DFT results

gaseous GaF(OCH3)2 by rev-vdW-DF2//r²SCAN+rVV10 (remark: only r2SCAN+rVV10 has a lab check's verdict) → ΔE_dimerization per dimer (negative if bound) -1.98 eV
gaseous InF(CH3)2 by ωB97M-V//r²SCAN+rVV10 (remark: only r2SCAN+rVV10 has a lab check's verdict) → ΔE_dimerization per dimer (negative if bound) -2.04 eV